Computed values

| formula | space group | case | theory | result |
|---|---|---|---|---|
| Ru$_4$GeSi | P$\bar{6}$m2 | - | DFT (r2SCAN) | density of states within about 0.2 eV of the Fermi level 0.890 states/eV per atom; spin polarisation near the Fermi level -47.72 %; largest spin moment on one atom 1.031 μB |
| SnSiTe | P4/nmm | +2.4% biaxial strain in the (001) plane, other dimensions held | r2SCAN+rVV10 | density of states within about 0.2 eV of the Fermi level 0.390 states/eV per atom; mean in-plane stress, positive in tension 3.260 GPa |
| Fe$_2$BiSbO$_6$ | Cm | +2% (100) biaxial strain | DFT-LDA | density of states within about 0.2 eV of the Fermi level 0.117 states/eV per atom; spin polarisation near the Fermi level -10.57 %; largest spin moment on one atom 3.483 μB |
| MoWN$_2$ | P$\bar{3}$m1 | at 4 GPa | AM05 | density of states within about 0.2 eV of the Fermi level 0.422 states/eV per atom; mean Fermi velocity 7.651 10⁵ m/s |